Calculated properties

* BeZn2PbTe4 in P-42m: DFT-PBEsol (remark: doubtful: the cell is unstable against strain in DFT) elastic stiffness constant C11 58.52 GPa, elastic stiffness constant C12 38.30 GPa, elastic stiffness constant C13 35.67 GPa, elastic stiffness constant C33 46.74 GPa, elastic stiffness constant C44 3.77 GPa
* cubic Cr4PtGaS8 in F-43m, #216: DFT-PBEsol (remark: doubtful: the cell is unstable against strain in DFT) elastic stiffness constant C11 93.34 GPa, elastic stiffness constant C12 117.3 GPa, elastic stiffness constant C44 28.77 GPa
* VNbC in R3m: hybrid DFT (HSE06) (remark: doubtful: the cell is unstable against strain in DFT) elastic stiffness constant C11 313.4 GPa, elastic stiffness constant C12 150.1 GPa, elastic stiffness constant C13 177.1 GPa, elastic stiffness constant C33 315.5 GPa, elastic stiffness constant C44 -154.2 GPa
* tetragonal AgCuAl in I4mm, #107: PET-OMAD-S (machine-learned potential) elastic stiffness constant C11 121.0 GPa, elastic stiffness constant C12 121.1 GPa, elastic stiffness constant C13 103.8 GPa, elastic stiffness constant C33 154.9 GPa, elastic stiffness constant C44 72.76 GPa